Computed values

Formula  Space group  Theory  Volume [Å³ per atom]
Ni₂PdPtFe₄  Pmm2  PET-OMat-S (machine-learned potential)  12.6